Pd at the Ru(0001)/bcc Ta(110) coincidence interface, area per solute 0.76 nm², surface cell ratio 6:5, relative rotation 19.5°, residual Ta strain 0.2% / -1.8% by r²SCAN (remark: not checked against measurements; an idealized interface, with no sites tried inside the Ta; the conductor would break within itself first) → E_seg^FS, solute from a bulk substitutional site in Ru to the Ru fracture surface (negative = binding) -0.89 eV
Cr at the [1-100](11-22) STGB in hcp Ru (tilt axis [1-100], boundary plane (11-22)), one impurity atom per 0.95 nm² by r²SCAN (remark: not checked against measurements; the host has moments that may be an artifact) → E(solute at its most stable site on either fracture surface) − E(solute on a substitutional site in bulk Ru) -0.47 eV
S at the coincidence interface of Ru(0001) with N-terminated WC-type TaN(0001), one solute atom per 1.01 nm², matched at 16:13 surface cells, rotated by 13.9°, TaN strained by 2.2% and 2.2% by r²SCAN (remark: not checked against measurements; an idealized interface, with no sites tried inside the TaN; the fracture surfaces are metastable) → solute free-surface segregation energy, TaN fracture surface vs bulk Ru substitutional site (negative if favourable) -3.43 eV